Computed values

Q: What does r2SCAN give for a (1 0 0) slab of CoSbTe in P2₁3, No. 198 (no spin)?
A: The surface energy is 0.79 J/m².

Q: What does r2SCAN give for a (3 2 1) slab of Cs₂Zn₃Sn₂ in I2₁3, No. 199 (remark: may be polar)?
A: The surface energy is 0.31 J/m².

Task: estimate the r2SCAN result for a (1 0 0) slab of cubic Th3P4-type Ti₃N₄ (remark: may be polar).
Answer: surface energy 1.50 J/m²

Task: estimate the r2SCAN result for the (100) surface of Ba8Zr7TiO24 in Pm-3m.
Answer: surface energy 1.14 J/m²

Q: What does r2SCAN give for a (1 2 1) slab of Ba₃TeO₆ in P1̄, No. 2 (remark: perhaps lowered by a distortion)?
A: The surface energy is 0.86 J/m².

Q: What does r2SCAN give for a (1 0 1) slab of Li₁₀Au₃Zn₄GaAl₂As₁₀ in C222, No. 21?
A: The surface energy is 0.54 J/m².

Q: What does r2SCAN give for a (1 0 0) slab of Ca₃AlO in Pm3̄m, No. 221?
A: The surface energy is 0.78 J/m².

Q: What does r2SCAN give for a (0 1 0) slab of LuTiTaO₆ in Pnc2, No. 30?
A: The surface energy is 1.73 J/m².